DFT results

With G0W0@r2SCAN, we obtain for half-Heusler ScPtSb (space group F-43m, no. 216) (start: r²SCAN) a least direct gap by G0W0 from r2SCAN of 1.29 eV and an excess of the least direct gap over the band gap by G0W0 from r2SCAN of 0.46 eV.